First-principles data

Compound, Symmetry, Case, Functional, Result, observed
cadmium gold indium telluride Cd₂AuInTe₄, No. 121, -, r²SCAN+rVV10, magnetic moment per atom 0.00 Bohr magnetons per atom, -
CoAs₂O₆, No. 162, -, r²SCAN+U, formation energy per atom -1.44 eV atom⁻¹, -
half-Heusler VRuSb, -, -, PBE, calculated band gap 0.20 eV, -
potassium lithium aluminum oxide K₄LiAlO₄, No. 23, -, r2SCAN, ρ 2.69 g/cm^3; cohesive energy per atom 3.99 eV atom⁻¹, -
K2LiAlP2, P-4m2, -, r²SCANh, "calculated smallest direct band-gap energy E_g,dir 1.93 eV; ρ 2.17 g/cm^3; energy above the convex hull of competing phases 67 meV/atom", -
BeCo2S4, Fd-3m, -, PBE, ρ 4.16 g/cm^3; energy above the convex hull of competing phases 56 meV/atom; cohesive energy per atom 4.27 eV atom⁻¹, -
K2Te, Fm-3m, -, HSE06, calculated band gap 2.92 eV, -
Hg₃S₂I₂, No. 166, -, r2SCAN, calculated band gap 2.25 eV, Hg3S2I2 (Imma): band gap = 2.25 eV (indirect)
UCI, C2/m, no spin, r²SCAN+rVV10, ρ 9.05 g/cm^3; cohesive energy per atom 5.61 eV atom⁻¹; D(E_F) 0.964 per eV per atom, -
LaOsIrP, P4/nmm, -, r2SCAN, calculated band gap 0.00 eV, -
cesium manganese iron arsenide CsMnFeAs₂, No. 66, -, r2SCAN, V/N 25.6 Å^3/atom, -
barium hafnium bromide BaHfBr₆, No. 2, -, r²SCAN+rVV10, formation energy per atom -1.92 eV atom⁻¹, -